DFT results

Crystal	System	Theory	Remark	Result
Nb-for-Hf substitution at the (010)-plane 180° ferroelectric domain wall in o-phase (Pca2_1) HfO2	tetragonal motif maintained across the boundary, polar layers not offset, defect with charge +1 at (0, 0, 0) in the paraelectric parent cell, 53 Å² of boundary per defect	HSE06 on r2SCAN+rVV10 geometries	not checked against measurements; uncorrected for its images' field, which can attract the wall	defect–wall interaction energy, with attraction counted as positive 0.253 eV; absolute domain-to-domain energy difference of the defect 0.001 eV
splitting of the silicon model compound SiH2(OH)-Si(OH)3 at the Si-Si bond by the OH⁻ anion in water	explicit solvation by 3 further H2O, 1 mol dm⁻³ etchant, by an associative mechanism	DLPNO-CCSD(T)/CBS//B3LYP-D4 plus ωB97M-V/SMD solvation	this method missed its lab check	product-complex free energy at 25 °C, referenced to the free reactants -143.1 kJ mol⁻¹